DFT results

r2SCAN predicts that the (10-10) face of hexagonal CaMgAl in P-62m (slab thickness = 6.8 Å) has an average nearest-neighbour interatomic distance of 2.961 angstrom, a slab thickness between the outermost nuclei of 5.337 angstrom and a shortest interatomic contact of 2.859 angstrom. r2SCAN predicts that the (10-10) face of hexagonal Pd2AuZn6 in P-62m (slab thickness = 6.4 Å) has an average nearest-neighbour interatomic distance of 2.601 angstrom, a slab thickness between the outermost nuclei of 4.794 angstrom and a shortest interatomic contact of 2.520 angstrom. PBEsol gives the (010) face of monoclinic Hf2Co4Ga3 in C2/m (slab thickness = 4.3 Å) an average nearest-neighbour interatomic distance of 2.417 angstrom, a slab thickness between the outermost nuclei of 2.413 angstrom and a shortest interatomic contact of 2.406 angstrom. r2SCAN gives the (010) face of orthorhombic WMoGe2Si2 in Amm2 (slab thickness = 4.6 Å) an average nearest-neighbour interatomic distance of 2.526 angstrom, a slab thickness between the outermost nuclei of 3.051 angstrom and a shortest interatomic contact of 2.473 angstrom. PBEsol gives a (110) film of PtAu3 (about 8 Å thick ({100} on the underlying cubic axes), with Cu for the outermost Au) an average nearest-neighbour interatomic distance of 2.588 angstrom, a separation of the outermost nuclei along the surface normal of 5.570 angstrom and a shortest interatomic distance between a substituted site and the remainder of the film of 2.545 angstrom. r2SCAN+D3(BJ) predicts that a sheet of tetragonal Ca2FeO3Br in P4/nmm (number of layers: 1) (remark: not the ground state) has an average nearest-neighbour interatomic distance of 2.188 angstrom, a separation of the outermost nuclei along the surface normal of 12.02 angstrom and a unit-cell edge length a of 3.820 angstrom. r2SCAN predicts that the (010) face of monoclinic FeTa2O6 (iron(II) tantalate) in C2/m (slab thickness = 3.8 Å) has an average nearest-neighbour interatomic distance of 1.860 angstrom, a slab thickness between the outermost nuclei of 2.218 angstrom and a shortest interatomic contact of 1.811 angstrom. HSE06 gives the (100) face of tetragonal BeCu2Br4 in I-42m (slab thickness = 5.6 Å) an average nearest-neighbour interatomic distance of 2.232 angstrom, a slab thickness between the outermost nuclei of 5.511 angstrom and a shortest interatomic contact of 2.132 angstrom. HSE06 predicts that the (100) face of orthorhombic SrMoO4 (strontium molybdate) in Cmcm (slab thickness = 11.4 Å) has an average nearest-neighbour interatomic distance of 1.877 angstrom, a slab thickness between the outermost nuclei of 10.25 angstrom and a shortest interatomic contact of 1.725 angstrom. r2SCAN gives the (110) face of orthorhombic WPd4Au in Pmmm (slab thickness = 9.1 Å) an average nearest-neighbour interatomic distance of 2.650 angstrom, a slab thickness between the outermost nuclei of 7.014 angstrom and a shortest interatomic contact of 2.508 angstrom. r2SCAN predicts that the (010) face of orthorhombic NaO3 (sodium ozonide) in Imm2 (slab thickness = 10.8 Å) has an average nearest-neighbour interatomic distance of 1.581 angstrom, a slab thickness between the outermost nuclei of 10.31 angstrom and a shortest interatomic contact of 1.311 angstrom. r2SCAN predicts that the (10-10) face of hexagonal BaPt2In in P63/mmc (slab thickness = 4.0 Å) has an average nearest-neighbour interatomic distance of 2.749 angstrom, a slab thickness between the outermost nuclei of 4.459 angstrom and a shortest interatomic contact of 2.726 angstrom.